In<sub>3</sub>GaSb<sub>2</sub>As<sub>6</sub> (P3m1) / r2SCAN+D4 / ΔE<sub>f</sub>: -0.1 eV/atom
BaHfSe<sub>3</sub> (R-3c) / r2SCAN+SOC (remark: doubtful: it includes the strain energy of another functional's geometry) / ΔE<sub>f</sub>: -1.9 eV/atom
NaBZrO4 (I-4) / r²SCAN / ΔE<sub>f</sub>: -2.8 eV/atom
Ge<sub>2</sub>Sn<sub>5</sub>C (Pmm2) / r²SCAN / ΔE<sub>f</sub>: 0.4 eV/atom
BeMg<sub>3</sub>Se<sub>4</sub> (I-42m) / MS-B86bl / ΔE<sub>f</sub>: -1.1 eV/atom
Fe<sub>2</sub>CoNi<sub>3</sub> (P2/m) / r²SCAN / ΔE<sub>f</sub>: -0.1 eV/atom
Sc<sub>2</sub>PSe (P4/mmm) / r²SCAN / ΔE<sub>f</sub>: -1.8 eV/atom
HfZrW2V4Ge4 (I4mm) / r²SCAN / ΔE<sub>f</sub>: -0.4 eV/atom
Cs<sub>2</sub>AuSb (Cmcm) / LDA / ΔE<sub>f</sub>: -0.5 eV/atom
TiV<sub>3</sub>C<sub>4</sub> (Pmm2) / optB86b-vdW (remark: doubtful: it includes the strain energy of another functional's geometry) / ΔE<sub>f</sub>: 0.0 eV/atom
MgCu<sub>2</sub>O<sub>4</sub> (I4<sub>1</sub>/a) / HSE06 (remark: doubtful: it includes the strain energy of another functional's geometry) / ΔE<sub>f</sub>: -1.0 eV/atom
Ba<sub>2</sub>Ag<sub>3</sub>Ga (Pmm2) / r2SCAN+SOC / ΔE<sub>f</sub>: -0.3 eV/atom
Ti<sub>3</sub>NiCu<sub>8</sub> (P-3m1) / HSE06 / ΔE<sub>f</sub>: 0.1 eV/atom
CoV (Pm-3m) / vdW-DF2 / ΔE<sub>f</sub>: -0.1 eV/atom
Cu2InN (R-3m) / SevenNet-l3i5 (machine-learned potential) / ΔE<sub>f</sub>: 0.5 eV/atom
BaNi<sub>2</sub>Sn<sub>2</sub>O<sub>7</sub> (I4/mmm) / HSE06 (remark: not the ground state) / ΔE<sub>f</sub>: -1.8 eV/atom
TaVSi<sub>2</sub>As<sub>2</sub> (P4mm) / AM05 / ΔE<sub>f</sub>: -0.6 eV/atom
HfAuPtZn (F-43m) / r2SCAN+SOC / ΔE<sub>f</sub>: -0.7 eV/atom
Sc<sub>2</sub>SiTe (R3m) / MS0 / ΔE<sub>f</sub>: -0.9 eV/atom
ZrIrP (P-62m) / GGA-PBEsol / ΔE<sub>f</sub>: -1.2 eV/atom
Pb2AlTaO6 (Pmm2) / GGA-PBEsol / ΔE<sub>f</sub>: -2.3 eV/atom
NaLi2S9 (Imm2) / LDA / ΔE<sub>f</sub>: -0.6 eV/atom
Zn2ScPd2 (C2/m) / LDA / ΔE<sub>f</sub>: -0.7 eV/atom
Na2MnSnBr6 (R3) / PET-OMat-S (machine-learned potential) / ΔE<sub>f</sub>: -1.2 eV/atom
TaRhAu<sub>2</sub> (P4/mmm) / RPA@r2SCAN / ΔE<sub>f</sub>: 0.0 eV/atom
Ag<sub>2</sub>Pd<sub>2</sub>SnSb (P4mm) / HSE06 / ΔE<sub>f</sub>: -0.3 eV/atom
InAlGe2 (P4/mmm) / r²SCAN / ΔE<sub>f</sub>: 0.3 eV/atom
Al<sub>2</sub>TeSe (C2) / GGA-PBEsol / ΔE<sub>f</sub>: -0.3 eV/atom
VMnIrNi (Pmmm) / optB86b-vdW (remark: doubtful: it includes the strain energy of another functional's geometry) / ΔE<sub>f</sub>: -0.3 eV/atom
BaAg<sub>2</sub>Ga<sub>3</sub> (P6/mmm) / GGA-PBEsol / ΔE<sub>f</sub>: -0.3 eV/atom
InPO<sub>4</sub> (I4<sub>1</sub>/amd) / vdW-DF / ΔE<sub>f</sub>: -1.9 eV/atom
YPd<sub>2</sub>AlGa<sub>2</sub> (P-3m1) / r2SCAN+SOC / ΔE<sub>f</sub>: -0.8 eV/atom